Simulation summary

Ge(SiH₃)F₂-H + OH⁻ (aqueous Ge-H cleavage, SiGe cluster model), 3 additional explicit water molecules, 1 M etchant, associative mechanism; DLPNO-CCSD(T)/CBS//B3LYP-D4 plus ωB97M-V/SMD solvation (remark: this method missed its lab check); free energy of intermediate 1 (adduct) at 25 °C with respect to the separated reactants: -43.8 kJ/mol; ΔG(separated reactants → Int2) at 25 °C, with the bond cleaved and a new substituent on the central atom: 88.2 kJ/mol; ΔG‡ for H transfer via TS3 measured from the separated reactants at 25 °C: 85.3 kJ/mol; relative free energy of the product complex (PC) at 25 °C, with the sum of the isolated reactants set to zero: -67.4 kJ/mol
aqueous Si-N acid hydrolysis of Si(NH₂)₂(OH)-NH₂ (SiN cluster model) with H₃O⁺, 3 additional explicit water molecules, 1 M etchant, associative mechanism; r²SCAN-D4/SMD//B3LYP-D4 (remark: this method missed its lab check; a structure keeps a stray imaginary mode); free energy of intermediate 1 (adduct) at 25 °C with respect to the separated reactants: -30.5 kJ/mol
H₃PO₄ attack on a GeF₃-OSiH₃ cluster representing oxidized SiGe with Ge–O bond rupture in aqueous medium, 3 additional explicit water molecules, 1 M etchant, associative mechanism; PBE0-D3(BJ)/SMD//B3LYP-D4 (remark: this method missed its lab check); free energy of intermediate 1 (adduct) at 25 °C with respect to the separated reactants: -25.7 kJ/mol; relative free energy of TS2 at 25 °C (Ge-O bond formation, separated reactants taken as zero): -13.4 kJ/mol; Gibbs energy ΔG of the 2nd intermediate (addition complex) relative to the infinitely separated reactants at 25 °C: -44.6 kJ/mol; free energy of adduct intermediate IM3 with respect to the isolated reactants at 25 °C: -38.0 kJ/mol; ΔG(TS4) vs. separated reactants (H transfer, 25 °C): -26.9 kJ/mol; Gibbs free energy of the fourth intermediate (adduct) relative to the separated reactants at 25 °C: -29.4 kJ/mol